First-principles data

| Crystal | Symmetry | Case | Theory | Electron affinity [eV] | measured |
|---|---|---|---|---|---|
| K2ClI(11-20) slab | R-3m | 6.8 Å film | WC | 1.1 | - |
| lithium aluminate(001) slab | P41212 | 7.9 Å film | HSE06@PBE | 2.2 | - |
| MgO | Fm-3m | (110) surface, 4.5 Å film | r2SCAN meta-GGA | 2.7 | MgO (rocksalt, Fm-3m): electron affinity = 0.85 eV (300 K) |
| Nb2O5 | Pmmn | (010) surface, 19.3 Å film | HSE06@PBE | 3.8 | Nb2O5 (phase not stated): electron affinity = 4.33 eV |
| zinc-blende gallium antimonide(110) slab | - | 6.6 Å film | HSE06 hybrid DFT | 4.2 | electron affinity = 4.06 eV (single crystal, (110) face, photoelectric threshold minus gap) |
| potassium metaantimonate(10-11) slab | R-3 | 18.2 Å film | r2SCAN meta-GGA | 1.8 | - |
| GaAl3As4(11-20) slab | P-3m1 | 5.6 Å film | r2SCAN meta-GGA | 5.2 | - |
| wurtzite beryllium oxide(11-20) slab | - | 10.8 Å film | SCAN | 0.9 | BeO (P63mc): electron affinity = 1.5 eV |
| B2NP(11-20) slab | R3m | 8.7 Å film | HSE06 hybrid DFT | 4.2 | - |
| AlBNP(11-20) slab | P3m1 | 7.9 Å film | DFT (PBE) | 3.5 | - |
| GaAl2N3 | P-3m1 | (11-20) surface, 7.3 Å film | PBEsol+D3 | 4.3 | - |
| alpha-quartz SiO2 | P3221 | (0001) surface, 5.5 Å film | DFT (PBE) | 4.8 | SiO2 (amorphous): electron affinity = 0.9 eV (300 K, approximate) |